Relaxed structures from a DFT study of interstitial Zn at the Sb core of the 90° Shockley partial in GaSb (F-43m)

They can include metastable forms and reference structures, such as a clean host or a free molecule. Learned potentials proposed many of the starting structures, and made any amorphous part.

The defect in the dipole's cell (Ga288Sb288Zn, charge -2), relaxed in r2SCAN:
577
Lattice="21.2393 -21.3152 0.0118 23.7565 21.3152 -0.032 0 0 17.3492" pbc="T T T"
Sb 22.105 -18.214 0.038
Ga 24.58 -17.31 0.027
Sb 16.96 -14.652 0.015
Sb 24.477 -14.653 0.014
Ga 19.47 -13.762 0.018
Ga 26.943 -13.713 0.003
Sb 11.87 -11.12 0.009
Sb 19.441 -11.1 0.011
Ga 21.951 -10.212 0.005
Sb 21.992 -7.554 0.004
Ga 16.984 -6.663 0
Ga 24.5 -6.653 -0.004
Ga 31.924 -6.691 -0.007
Ga 9.306 -6.627 0.015
Sb 9.22 -3.96 0.022
Sb 24.626 -3.998 -0.003
Ga 34.46 -3.308 0.03
Ga 4.164 -3.102 0.031
Ga 19.663 -3.124 -0.003
Sb 20.014 -0.476 -0.006
Sb 41.431 -0.472 0.043
Ga 38.954 0.447 0.011
Sb 22.837 3.09 -0.013
Sb 38.327 3.056 0.006
Sb 15.502 3.228 -0.006
Ga 17.982 4.042 -0.008
Ga 40.825 4.003 0.002
Sb 18.058 6.673 -0.016
Sb 25.486 6.657 -0.016
Ga 20.541 7.554 -0.007
Sb 20.575 10.198 -0.001
Sb 28.055 10.211 -0.016
Ga 23.06 11.099 -0.01
Ga 30.572 11.099 -0.021
Sb 15.606 13.66 -0.022
Sb 23.036 13.751 -0.003
Sb 30.556 13.768 -0.017
Ga 18.074 14.564 -0.018
Ga 25.523 14.653 -0.005
Sb 25.43 17.308 0.001
Ga 20.435 18.177 0.005
Sb 3.814 -0.445 0.128
Ga 8.606 0.433 0.082
Ga 1.285 0.453 0.092
Sb 34.978 -0.721 0.28
Ga 14.937 0.669 0.345
Ga 12.653 0.662 1.346
Sb 37.487 -0.665 1.869
Sb 13.232 -3.873 2.003
Sb 11.864 3.154 2.021
Sb 30.621 -11.083 2.136
Ga 13.175 -6.564 2.094
Ga 28.221 -6.649 2.15
Sb 28.328 -3.997 2.149
Ga 38.007 -3.248 2.124
Ga 15.861 -3.059 2.142
Sb 31.044 -0.457 2.098
Ga 26.234 0.457 2.13
Sb 26.594 3.105 2.142
Ga 36.825 3.825 2.115
Ga 29.154 3.982 2.115
Ga 7.023 4.06 2.127
Ga 14.275 4.147 2.126
Sb 36.847 6.543 2.148
Sb 29.264 6.652 2.138
Ga 31.808 7.514 2.125
Ga 9.407 7.605 2.093
Sb 16.858 10.174 2.144
Sb 31.853 10.205 2.139
Sb 18.346 -18.226 2.206
Ga 20.843 -17.315 2.21
Sb 20.727 -14.661 2.189
Sb 28.182 -14.615 2.153
Ga 15.619 -13.827 2.178
Ga 23.223 -13.764 2.181
Sb 15.636 -11.134 2.173
Sb 23.194 -11.108 2.172
Ga 33.116 -10.255 2.152
Ga 10.614 -10.18 2.181
Ga 18.161 -10.232 2.182
Ga 25.686 -10.197 2.169
Sb 18.21 -7.556 2.187
Sb 33.109 -7.628 2.157
Sb 10.636 -7.479 2.176
Sb 25.725 -7.546 2.165
Ga 35.61 -6.864 2.18
Ga 20.74 -6.674 2.176
Sb 35.604 -4.256 2.19
Sb 5.47 -3.971 2.203
Sb 20.871 -4.01 2.183
Ga 23.401 -3.105 2.165
Ga 30.829 -3.111 2.153
Ga 7.975 -3.023 2.237
Sb 23.696 -0.452 2.173
Sb 16.409 -0.442 2.239
Ga 18.903 0.427 2.194
Ga 33.535 0.404 2.171
Ga 42.547 0.451 2.235
Sb 34.188 3.006 2.154
Sb 4.59 3.099 2.182
Sb 19.138 3.083 2.16
Ga 21.632 3.986 2.162
Sb 21.755 6.643 2.159
Sb 14.341 6.758 2.152
Ga 16.842 7.546 2.151
Ga 24.253 7.551 2.155
Sb 24.303 10.21 2.16
Ga 19.33 11.082 2.164
Ga 26.806 11.11 2.155
Sb 19.299 13.727 2.172
Sb 26.794 13.771 2.162
Ga 21.774 14.624 2.163
Ga 29.301 14.679 2.161
Sb 21.677 17.273 2.172
Ga 24.14 18.185 2.169
Sb 23.809 20.843 2.199
Ga 5.111 0.46 2.275
Sb 7.697 -0.357 2.425
Sb 12.67 -0.386 3.873
Ga 12.086 -2.983 4.226
Ga 10.663 4.112 4.22
Sb 10.648 6.739 4.242
Sb 16.891 -14.734 4.35
Sb 24.475 -14.655 4.347
Ga 26.954 -13.748 4.336
Sb 11.867 -11.128 4.349
Sb 19.417 -11.148 4.345
Sb 26.919 -11.097 4.331
Ga 14.378 -10.185 4.331
Ga 21.931 -10.243 4.34
Ga 29.402 -10.2 4.312
Sb 21.984 -7.579 4.338
Sb 29.421 -7.557 4.32
Sb 14.408 -7.487 4.304
Ga 24.49 -6.663 4.331
Ga 31.914 -6.702 4.321
Sb 31.975 -4.059 4.322
Sb 24.621 -4.007 4.329
Sb 39.223 -4.036 4.345
Ga 34.458 -3.216 4.323
Ga 19.622 -3.105 4.348
Ga 27.129 -3.096 4.317
Sb 34.609 -0.568 4.336
Sb 41.277 -0.529 4.335
Sb 27.405 -0.443 4.314
Zn 37.065 0.353 4.306
Ga 29.917 0.467 4.293
Sb 15.424 3.096 4.271
Sb 22.846 3.091 4.33
Sb 30.355 3.103 4.315
Sb 8.199 3.226 4.328
Ga 40.708 3.896 4.315
Ga 17.915 3.964 4.322
Ga 25.37 4.002 4.317
Ga 32.939 3.951 4.325
Sb 18.033 6.616 4.317
Sb 33.037 6.627 4.32
Sb 25.5 6.666 4.32
Ga 20.518 7.522 4.327
Ga 35.587 7.482 4.325
Ga 13.122 7.602 4.321
Ga 28.022 7.564 4.311
Sb 13.118 10.222 4.318
Sb 20.559 10.177 4.327
Sb 28.081 10.235 4.318
Ga 15.63 11.006 4.321
Ga 23.046 11.083 4.329
Ga 30.604 11.143 4.31
Sb 15.624 13.623 4.322
Sb 23.018 13.739 4.335
Sb 30.623 13.83 4.318
Ga 18.052 14.626 4.335
Ga 25.509 14.629 4.329
Sb 25.406 17.283 4.332
Sb 22.118 -18.222 4.368
Ga 24.593 -17.306 4.362
Ga 19.42 -13.821 4.353
Ga 16.954 -6.628 4.354
Ga 9.393 -6.509 4.354
Sb 17.046 -3.953 4.364
Sb 9.423 -3.798 4.362
Ga 4.13 -3.122 4.362
Sb 3.777 -0.463 4.371
Sb 19.964 -0.456 4.428
Ga 1.264 0.441 4.372
Ga 15.155 0.421 4.39
Ga 22.504 0.441 4.37
Sb 38.083 2.939 4.352
Ga 20.455 18.162 4.358
Ga 8.807 0.664 4.695
Ga 11.084 0.654 5.698
Ga 39.509 0.984 5.842
Sb 11.813 3.147 6.369
Ga 9.417 7.579 6.43
Sb 18.281 -18.306 6.525
Ga 20.801 -17.357 6.518
Sb 20.707 -14.691 6.52
Sb 28.178 -14.611 6.517
Ga 15.608 -13.838 6.518
Ga 23.209 -13.785 6.515
Sb 15.633 -11.143 6.495
Sb 23.183 -11.123 6.509
Sb 30.623 -11.101 6.472
Ga 10.613 -10.181 6.516
Ga 18.159 -10.245 6.509
Ga 25.676 -10.208 6.496
Ga 33.109 -10.249 6.492
Sb 18.217 -7.573 6.502
Sb 25.714 -7.553 6.5
Sb 33.102 -7.627 6.489
Sb 10.634 -7.483 6.521
Ga 35.605 -6.867 6.484
Ga 20.745 -6.683 6.504
Ga 28.21 -6.655 6.488
Ga 13.169 -6.567 6.492
Sb 35.589 -4.257 6.464
Sb 5.445 -4.009 6.515
Sb 20.879 -4.023 6.501
Sb 28.311 -4.003 6.493
Sb 13.221 -3.874 6.482
Ga 7.937 -3.055 6.51
Ga 23.409 -3.114 6.501
Ga 30.808 -3.12 6.485
Sb 23.737 -0.463 6.514
Sb 31.011 -0.465 6.501
Ga 42.579 0.338 6.495
Ga 33.505 0.376 6.484
Ga 26.245 0.467 6.499
Sb 34.159 2.998 6.502
Sb 4.588 3.109 6.518
Sb 19.112 3.076 6.501
Sb 26.583 3.115 6.497
Ga 36.796 3.836 6.519
Ga 14.297 4.008 6.458
Ga 21.622 3.973 6.496
Ga 29.126 4.011 6.491
Ga 7.032 4.069 6.522
Sb 36.83 6.548 6.514
Sb 21.749 6.635 6.495
Sb 14.322 6.657 6.473
Sb 29.253 6.675 6.492
Ga 16.819 7.5 6.485
Ga 24.252 7.537 6.492
Ga 31.788 7.556 6.488
Sb 16.853 10.134 6.487
Sb 24.299 10.196 6.494
Sb 31.843 10.233 6.489
Ga 19.323 11.067 6.491
Ga 26.804 11.091 6.491
Sb 19.297 13.718 6.495
Sb 26.783 13.75 6.494
Ga 21.773 14.623 6.51
Ga 29.287 14.647 6.486
Sb 21.684 17.277 6.53
Ga 24.161 18.174 6.513
Sb 23.889 20.832 6.548
Ga 37.999 -3.276 6.57
Ga 15.813 -3.018 6.556
Sb 7.355 -0.438 6.613
Ga 4.879 0.449 6.569
Ga 18.666 0.435 6.59
Sb 16.062 -0.356 6.743
Sb 37.44 -0.694 6.852
Sb 11.078 -0.415 8.202
Sb 34.846 -0.707 8.451
Ga 29.402 -10.203 8.64
Sb 14.443 -7.536 8.638
Sb 31.963 -4.078 8.646
Ga 34.457 -3.311 8.625
Ga 11.718 -3.01 8.553
Ga 10.676 4.093 8.557
Sb 10.637 6.721 8.6
Ga 13.12 7.57 8.637
Sb 13.115 10.199 8.64
Ga 15.621 11.004 8.648
Sb 15.613 13.624 8.642
Sb 22.102 -18.224 8.693
Ga 24.577 -17.313 8.689
Sb 16.935 -14.684 8.685
Sb 24.474 -14.657 8.682
Ga 19.449 -13.782 8.687
Ga 26.941 -13.717 8.672
Sb 11.864 -11.113 8.694
Sb 19.429 -11.115 8.682
Sb 26.912 -11.077 8.667
Ga 14.39 -10.218 8.666
Ga 21.942 -10.222 8.678
Sb 21.985 -7.562 8.68
Sb 29.422 -7.562 8.651
Ga 16.982 -6.664 8.673
Ga 24.494 -6.659 8.674
Ga 31.916 -6.716 8.657
Ga 9.307 -6.627 8.691
Sb 39.238 -4.117 8.731
Sb 9.221 -3.961 8.697
Sb 17.108 -4.001 8.669
Sb 24.618 -4.001 8.678
Ga 4.171 -3.11 8.703
Ga 19.662 -3.124 8.676
Ga 27.129 -3.092 8.669
Sb 20.015 -0.476 8.679
Sb 41.305 -0.478 8.724
Sb 27.396 -0.438 8.691
Ga 22.535 0.439 8.677
Ga 29.905 0.474 8.689
Sb 38.264 3.028 8.668
Sb 8.26 3.109 8.66
Sb 22.838 3.09 8.671
Sb 30.354 3.11 8.669
Sb 15.505 3.23 8.67
Ga 17.985 4.042 8.668
Ga 25.361 3.997 8.676
Ga 32.936 3.97 8.655
Ga 40.787 3.964 8.666
Sb 33.035 6.643 8.664
Sb 18.059 6.672 8.663
Sb 25.488 6.657 8.669
Ga 28.008 7.546 8.673
Ga 35.583 7.503 8.677
Ga 20.542 7.555 8.66
Sb 20.574 10.201 8.661
Sb 28.055 10.209 8.669
Ga 23.063 11.093 8.664
Ga 30.572 11.096 8.672
Sb 23.037 13.745 8.671
Sb 30.557 13.765 8.666
Ga 18.068 14.56 8.682
Ga 25.528 14.641 8.669
Sb 25.439 17.294 8.677
Ga 20.421 18.18 8.694
Sb 3.831 -0.451 8.798
Ga 1.309 0.448 8.758
Ga 8.609 0.429 8.756
Ga 38.722 0.39 8.871
Ga 14.939 0.67 9.018
Ga 12.654 0.663 10.018
Sb 13.231 -3.872 10.678
Ga 33.75 0.411 10.662
Sb 11.863 3.154 10.697
Sb 28.181 -14.615 10.825
Ga 23.232 -13.758 10.848
Sb 15.644 -11.125 10.844
Sb 23.201 -11.102 10.844
Sb 30.621 -11.084 10.808
Ga 33.117 -10.258 10.823
Ga 25.692 -10.192 10.842
Sb 33.112 -7.631 10.825
Sb 25.734 -7.54 10.839
Ga 35.616 -6.87 10.821
Ga 13.174 -6.563 10.768
Ga 28.232 -6.643 10.825
Sb 35.613 -4.265 10.796
Sb 28.348 -3.989 10.827
Ga 15.86 -3.059 10.816
Ga 30.855 -3.102 10.817
Sb 31.192 -0.455 10.789
Ga 42.57 0.46 10.836
Sb 34.267 3.03 10.781
Sb 4.585 3.1 10.85
Sb 19.135 3.084 10.839
Sb 26.593 3.107 10.85
Ga 36.911 3.834 10.839
Ga 21.628 3.989 10.841
Ga 7.02 4.06 10.797
Ga 14.274 4.147 10.802
Sb 36.87 6.55 10.833
Sb 21.752 6.645 10.831
Sb 29.262 6.657 10.847
Sb 14.34 6.757 10.83
Ga 16.84 7.547 10.832
Ga 9.407 7.604 10.764
Ga 24.251 7.552 10.836
Sb 16.856 10.176 10.831
Sb 24.302 10.21 10.837
Sb 31.852 10.208 10.843
Ga 19.336 11.061 10.837
Ga 26.805 11.112 10.837
Sb 19.312 13.7 10.848
Sb 26.795 13.772 10.841
Ga 21.778 14.622 10.837
Ga 29.301 14.681 10.84
Sb 21.683 17.272 10.845
Ga 24.146 18.183 10.836
Sb 23.824 20.843 10.846
Sb 18.366 -18.212 10.861
Ga 20.856 -17.306 10.861
Sb 20.738 -14.652 10.853
Ga 15.638 -13.816 10.857
Ga 10.612 -10.172 10.865
Ga 18.168 -10.224 10.854
Sb 10.635 -7.473 10.855
Sb 18.214 -7.55 10.86
Ga 20.744 -6.669 10.852
Sb 5.472 -3.97 10.88
Sb 20.873 -4.007 10.86
Ga 38.018 -3.256 10.914
Ga 23.403 -3.101 10.851
Ga 7.977 -3.022 10.912
Sb 16.404 -0.442 10.916
Sb 23.697 -0.449 10.879
Ga 18.896 0.428 10.873
Ga 5.117 0.462 10.949
Ga 26.237 0.458 10.883
Ga 29.153 3.987 10.866
Ga 31.807 7.517 10.86
Sb 37.5 -0.667 11.134
Sb 7.701 -0.356 11.101
Sb 12.663 -0.385 12.547
Sb 34.972 -0.711 12.719
Ga 12.084 -2.982 12.902
Sb 15.42 3.095 12.947
Ga 10.659 4.115 12.895
Sb 10.646 6.744 12.917
Sb 22.116 -18.206 13.035
Ga 24.593 -17.3 13.031
Sb 16.967 -14.66 13.02
Sb 24.48 -14.647 13.019
Ga 19.475 -13.767 13.023
Ga 26.958 -13.743 13.008
Sb 11.874 -11.123 13.023
Sb 19.448 -11.106 13.017
Sb 26.925 -11.092 13.005
Ga 14.386 -10.178 13.002
Ga 21.957 -10.215 13.014
Ga 29.409 -10.196 12.985
Sb 22.004 -7.557 13.011
Sb 29.434 -7.553 12.993
Sb 14.41 -7.481 12.977
Ga 31.927 -6.693 12.99
Ga 16.957 -6.624 13.027
Ga 24.509 -6.648 13.007
Ga 9.391 -6.504 13.033
Sb 31.962 -4.052 13.006
Sb 17.046 -3.951 13.038
Sb 24.645 -3.994 13.004
Sb 9.421 -3.794 13.04
Ga 34.469 -3.309 12.95
Ga 4.13 -3.113 13.034
Ga 19.62 -3.103 13.024
Ga 27.157 -3.085 13.002
Sb 3.774 -0.454 13.04
Sb 41.449 -0.472 13.018
Sb 27.534 -0.448 13
Ga 38.961 0.416 13.012
Ga 1.261 0.456 13.034
Sb 30.429 3.046 13.014
Sb 38.336 3.038 12.993
Sb 22.839 3.096 13.011
Sb 8.193 3.23 13.002
Ga 33.044 3.84 13.018
Ga 17.909 3.966 12.999
Ga 25.361 4.008 13.01
Ga 40.826 3.995 12.993
Sb 18.028 6.618 12.996
Sb 33.084 6.557 13.017
Sb 25.494 6.67 13.003
Ga 20.517 7.515 13.002
Ga 35.613 7.489 13.003
Ga 13.12 7.609 12.998
Ga 28.013 7.574 13.003
Sb 13.117 10.231 12.995
Sb 20.563 10.164 13.002
Sb 28.078 10.243 13.003
Ga 15.622 11.037 13
Ga 23.045 11.083 13.004
Ga 30.601 11.152 13
Sb 15.613 13.661 13
Sb 23.022 13.739 13.008
Sb 30.622 13.837 13.002
Ga 18.08 14.566 13.024
Ga 25.509 14.64 13.004
Sb 25.406 17.295 13.009
Ga 20.446 18.176 13.014
Sb 39.258 -4.114 13.061
Sb 19.953 -0.454 13.107
Ga 15.147 0.421 13.066
Ga 22.488 0.445 13.058
Ga 30.125 0.377 13.101
Ga 8.801 0.668 13.373
Ga 11.079 0.657 14.375
Sb 11.809 3.15 15.044
Sb 30.635 -11.083 15.148
Ga 26.284 0.455 15.146
Ga 14.293 4.01 15.133
Sb 14.318 6.66 15.149
Ga 9.421 7.593 15.107
Sb 18.356 -18.215 15.208
Ga 20.848 -17.311 15.208
Sb 20.738 -14.653 15.198
Sb 28.181 -14.602 15.194
Ga 15.682 -13.772 15.184
Ga 23.233 -13.761 15.192
Sb 15.665 -11.096 15.168
Sb 23.2 -11.103 15.185
Ga 10.615 -10.181 15.188
Ga 18.188 -10.214 15.183
Ga 25.691 -10.194 15.172
Ga 33.12 -10.214 15.168
Sb 33.125 -7.585 15.169
Sb 10.634 -7.483 15.196
Sb 18.232 -7.55 15.177
Sb 25.732 -7.542 15.175
Ga 35.623 -6.776 15.172
Ga 20.759 -6.668 15.178
Ga 13.17 -6.568 15.167
Ga 28.23 -6.644 15.164
Sb 35.614 -4.15 15.169
Sb 5.439 -3.998 15.192
Sb 20.89 -4.012 15.173
Sb 28.347 -3.999 15.167
Sb 13.219 -3.875 15.157
Ga 23.42 -3.105 15.17
Ga 38.025 -3.15 15.193
Ga 7.933 -3.049 15.187
Ga 15.811 -3.019 15.232
Ga 30.817 -3.026 15.165
Sb 23.761 -0.458 15.173
Sb 31.522 -0.495 15.167
Sb 37.886 -0.476 15.188
Ga 35.334 0.395 15.18
Ga 4.867 0.456 15.247
Ga 42.592 0.457 15.21
Sb 34.486 2.975 15.165
Sb 4.582 3.117 15.195
Sb 19.105 3.074 15.175
Sb 26.607 3.108 15.162
Ga 37.008 3.929 15.166
Ga 21.611 3.976 15.172
Ga 29.163 3.994 15.153
Ga 7.029 4.076 15.198
Sb 21.743 6.637 15.173
Sb 36.931 6.612 15.166
Sb 29.264 6.661 15.16
Ga 16.811 7.512 15.16
Ga 24.243 7.544 15.168
Ga 31.806 7.525 15.152
Sb 16.846 10.15 15.163
Sb 24.295 10.202 15.17
Sb 31.852 10.212 15.159
Ga 19.331 11.039 15.172
Ga 26.797 11.103 15.167
Sb 19.319 13.68 15.178
Sb 26.779 13.762 15.171
Ga 21.779 14.629 15.179
Ga 29.282 14.66 15.162
Sb 21.69 17.285 15.187
Ga 24.154 18.2 15.184
Sb 23.877 20.867 15.207
Sb 7.346 -0.432 15.291
Ga 18.652 0.434 15.265
Sb 16.053 -0.358 15.418
Sb 11.075 -0.415 16.879
Ga 11.717 -3.01 17.228
Ga 30.023 0.386 17.163
Ga 10.675 4.098 17.232
Sb 26.916 -11.072 17.345
Ga 14.394 -10.216 17.34
Ga 29.407 -10.194 17.318
Sb 29.433 -7.554 17.331
Sb 14.444 -7.535 17.314
Sb 31.957 -4.055 17.323
Sb 39.251 -4.114 17.329
Sb 17.109 -4 17.343
Ga 27.138 -3.088 17.325
Sb 27.464 -0.446 17.313
Ga 22.534 0.439 17.328
Sb 30.403 3.048 17.297
Sb 8.259 3.113 17.335
Ga 33.009 3.867 17.281
Ga 25.36 3.996 17.325
Sb 33.069 6.574 17.297
Sb 10.638 6.727 17.276
Ga 28.006 7.548 17.327
Ga 35.6 7.492 17.321
Ga 13.12 7.579 17.311
Sb 13.115 10.211 17.315
Ga 15.616 11.032 17.324
